Simulation summary

[r²SCAN-L] PtSrAs (P-6m2): electronic density of states near the Fermi level (within about 0.2 eV) = 0.502 states/eV per atom, mean carrier speed at the Fermi energy = 5.743 10⁵ m/s
[BEEF-vdW] (010)-oriented ZnAu3Y3Mg2 surface (Amm2), film 6.5 angstroms in thickness: electronic density of states near the Fermi level (within about 0.2 eV) = 0.991 states/eV per atom
[HSE] (10-10)-oriented Ga2PtMg6 surface (P-62m), film 13.4 angstroms in thickness (remark: doubtful): electronic density of states near the Fermi level (within about 0.2 eV) = 0.290 states/eV per atom
[GGA-PBEsol] Hf4CN (Cmmm), (010) surface, 7.5 Å film: electronic density of states near the Fermi level (within about 0.2 eV) = 0.817 states/eV per atom
[r²SCAN] CdZr (P4/nmm): electronic density of states near the Fermi level (within about 0.2 eV) = 0.691 states/eV per atom, mean carrier speed at the Fermi energy = 4.056 10⁵ m/s
[r²SCAN] (11-20)-oriented CoMgK2H6 surface (P-3m1), film 8.6 angstroms in thickness: electronic density of states near the Fermi level (within about 0.2 eV) = 0.332 states/eV per atom
[TM] (001)-oriented Al2AuCa surface (Cmcm), film 3.5 angstroms in thickness: electronic density of states near the Fermi level (within about 0.2 eV) = 0.898 states/eV per atom
[LDA] (101)-oriented PtTa surface (P4/mmm), film 13.8 angstroms in thickness: electronic density of states near the Fermi level (within about 0.2 eV) = 0.690 states/eV per atom